Computed values

PBEsol predicts that the band of the in-plane vibration of H bonded to three Ru (mixed with the bend of CH bonded to two C and Ru; the lower in wavenumber of 2 such; 2 modes per cell) at the reacting site before the step C5H5* + H* → CpH (earlier: CpH dissociates at a bond to H) on clean Ru(0001) (in-plane cell area of 1.0 nm²) (remark: not checked against measurements) has an infrared intensity (per cell, field normal to the surface) of 0.0 km/mol.

r²SCAN-D4/SMD//B3LYP-D4 predicts that the HF-containing peracetic acid (aq) oxidation of the Ge-Si bond of Ge(SiH3)2(OH)-SiH3 (SiGe cluster model) (3 additional explicit water molecules, 1 M preassociated etchant, single-step oxidation) (remark: this method missed its lab check; the change with temperature is unreliable; ωB97M-V's barriers for Ge and SiGe are far above those from measured etch rates) has a log10 of the Eyring rate per bond in s⁻¹ (80 °C, 1 mol/L of preassociated etchant) of 4.3.

LAK on r²SCAN geometries gives an O atom (bonded to 3 In and 1 Ga; 3.63 Å from the defect) at an O vacancy with one H 2.8 Å away (charge -1; as H on metal; the missing O was bonded to 2 In and 2 Ga; the metals nearest to the vacant site are In at 1.8 Å, Ga at 1.9 Å, In at 2.2 Å, Ga at 2.5 Å and Ga at 3.6 Å) in a-In-Ga-O (cation ratio In:Ga = 2:1) (remark: such values missed their lab check; a learned potential made the glass; metals trap two of the electrons, and in HSE06 such forms are almost never as stable as charge +1; includes a lasting rearrangement of the glass; the sign means little, as η is near 1) a quadrupole coupling C_Q of ¹⁷O of -3.54 MHz.

r²SCAN with HSE06 band edges predicts that the point defect Bi_W in WO3 (space group P2_1/c) (optimal growth conditions for doping, Bi at -2.05 eV and W at -5.96 eV on a chemical-potential scale where the pure elements are 0) (remark: not checked against measurements) has a formation energy with Fermi level in mid gap of 4.06 eV.